First-principles data

reduced-density amorphous InGaZnO4 (ρ = 5.53 g cm⁻³), O atom (of a hydroxyl; neighbours Zn at 2.01 Å (which has 4 O), Ga at 2.09 Å (5 O), In at 2.25 Å (6 O); H at 0.990 Å; 0.99 Å from the defect) at interstitial H (charge -1; as a hydroxyl; nearest metals Zn at 2.4 Å, Ga at 2.4 Å, Ga at 2.5 Å, Ga at 2.6 Å and In at 2.7 Å)
functional: DFT-r2SCAN
remark: not checked against measurements; a learned potential made the glass; metals trap two of the electrons, and in HSE06 such forms are almost never as stable as charge +1; includes a lasting rearrangement of the glass; without the cell's charged background, about 0.2 eV higher per unit of positive charge; with the core hole its sign may differ
initial-state O 1s binding-energy shift (relative to its element's mean in the defect-free film): 0.56 eV
initial-state O 1s binding-energy shift (relative to the same atom without the defect): 0.73 eV